Within PBEsol + SOC, padmaite (PdBiSe) is found to have a square root of the mean-square Fermi velocity of 0.39 ×10⁶ m/s, a logarithmic average phonon frequency ω_log of 11 meV, a λ-weighted rms phonon frequency √⟨ω²⟩ of 14 meV, a λ⟨ω²⟩ of 79 meV², a phonon energy at which the cumulative electron-phonon coupling λ(ω) reaches half its total of 13 meV and a highest phonon energy ħω_max of 22 meV. InNb2C MAX phase was studied in r2SCAN meta-GGA, where its square root of the mean-square Fermi velocity equals 0.50 ×10⁶ m/s, its logarithmic average phonon frequency ω_log equals 24 meV, its λ-weighted rms phonon frequency √⟨ω²⟩ equals 33 meV, its λ⟨ω²⟩ equals 430 meV², its phonon energy at which the cumulative electron-phonon coupling λ(ω) reaches half its total equals 22 meV and its highest phonon energy ħω_max equals 77 meV. YNiGa4 (Cmcm) was studied in r2SCAN meta-GGA, where its square root of the mean-square Fermi velocity equals 0.69 ×10⁶ m/s, its logarithmic average phonon frequency ω_log equals 14 meV, its λ-weighted rms phonon frequency √⟨ω²⟩ equals 16 meV, its λ⟨ω²⟩ equals 120 meV², its phonon energy at which the cumulative electron-phonon coupling λ(ω) reaches half its total equals 13 meV and its highest phonon energy ħω_max equals 35 meV. Sc3AsS2 (Immm) was studied in r2SCAN meta-GGA, where its square root of the mean-square Fermi velocity equals 0.67 ×10⁶ m/s, its logarithmic average phonon frequency ω_log equals 21 meV, its λ-weighted rms phonon frequency √⟨ω²⟩ equals 24 meV, its λ⟨ω²⟩ equals 240 meV², its phonon energy at which the cumulative electron-phonon coupling λ(ω) reaches half its total equals 20 meV and its highest phonon energy ħω_max equals 38 meV. GaCu2Ba (No. 166) was studied in r2SCAN meta-GGA, where its square root of the mean-square Fermi velocity equals 0.73 ×10⁶ m/s, its logarithmic average phonon frequency ω_log equals 8.5 meV, its λ-weighted rms phonon frequency √⟨ω²⟩ equals 11 meV, its λ⟨ω²⟩ equals 63 meV², its phonon energy at which the cumulative electron-phonon coupling λ(ω) reaches half its total equals 7.7 meV and its highest phonon energy ħω_max equals 30 meV. Within PBEsol + SOC, Pt7Sb (No. 225) is found to have a square root of the mean-square Fermi velocity of 0.23 ×10⁶ m/s, a logarithmic average phonon frequency ω_log of 9.0 meV, a λ-weighted rms phonon frequency √⟨ω²⟩ of 11 meV, a λ⟨ω²⟩ of 56 meV², a phonon energy at which the cumulative electron-phonon coupling λ(ω) reaches half its total of 9.6 meV and a highest phonon energy ħω_max of 23 meV. Within r2SCAN meta-GGA, TaSiAs (No. 129) is found to have a square root of the mean-square Fermi velocity of 0.45 ×10⁶ m/s, a sum of the spin-up and spin-down DOS at the Fermi energy of 0.23 per eV per atom, an electron-phonon coupling strength of 0.28, an electron-phonon coupling parameter for transport of 0.31, an energy below which phonons contribute 50% of the transport coupling constant λtr of 20 meV and an energy below which phonons contribute half of the electrical resistivity at 77 K of 14 meV. Sn4Pt3 (No. 166) was studied in r2SCAN meta-GGA, where its square root of the mean-square Fermi velocity equals 0.99 ×10⁶ m/s, its logarithmic average phonon frequency ω_log equals 8.3 meV, its λ-weighted rms phonon frequency √⟨ω²⟩ equals 11 meV, its λ⟨ω²⟩ equals 53 meV², its phonon energy at which the cumulative electron-phonon coupling λ(ω) reaches half its total equals 7.7 meV and its highest phonon energy ħω_max equals 24 meV.